Computed values

Ta3WS7Se (Cm) | rVV10 | average DOS within approximately ±0.4 eV of the Fermi level 0.525 states/eV per atom
Pd5Au (C2/m), neutral C interstitial, 36-atom cell | DFT (PBEsol) | average DOS within approximately ±0.4 eV of the Fermi level 1.355 states/eV per atom
Ba5InSi2 (Fmmm) | HSE06 hybrid DFT | average DOS within approximately ±0.4 eV of the Fermi level 0.678 states/eV per atom
Al4Zr2C5 (C2/m), Li substituting for Al (site 2 of 2), 1 in 12 | r2SCAN meta-GGA | average DOS within approximately ±0.4 eV of the Fermi level 0.254 states/eV per atom
Ir4Ru (I4/m) | BEEF-vdW | average DOS within approximately ±0.4 eV of the Fermi level 0.949 states/eV per atom
intermetallic SrCa2Pt8Pd (C2/m), point defect Pd_Pt (q = 0) (7-fold site), 36-atom supercell | r2SCAN+SOC | average DOS within approximately ±0.4 eV of the Fermi level 0.591 states/eV per atom
tantalum tin selenide Ta2Sn3Se10 (P-1), point defect V_Ta (q = 0), 30-atom supercell | HSE06+D3(BJ) | average DOS within approximately ±0.4 eV of the Fermi level 0.209 states/eV per atom
magnesium vanadium germanide MgVGe (P4/nmm), point defect Ge_i (q = 0), 24-atom supercell | HSE12s | average DOS within approximately ±0.4 eV of the Fermi level 0.231 states/eV per atom